CdLaO [P4/nmm, #129] was studied in r²SCAN, where its net magnetization equals 0.0 Bohr magnetons per atom. Within r²SCAN, TaPbSe2 [P-6m2, #187] is found to have a net magnetization of 0.0 Bohr magnetons per atom. SnTeS [P21/c] was studied in r2SCAN+rVV10, where its net magnetization equals 0.0 Bohr magnetons per atom. Ca2BiMnO6 [P21/c] was studied in r²SCAN, where its net magnetization equals 0.0 Bohr magnetons per atom.